Computed values

| formula | space group | case | functional | calculated min. direct gap [eV] |
|---|---|---|---|---|
| AsCa2F | P-3m1 | - | HSE06@PBE | 0.608 |
| HfZrO4 | Pc | -1% uniaxial strain along [010] | PBE | 4.149 |